Mg4O3Te5 (No. 146) / DFT-r2SCAN (remark: doubtful: the cell and its end members may not have kept one structure) / ΔE_mix vs. Pa-3 MgO2 and Pa-3 MgTe2 113.8 meV/atom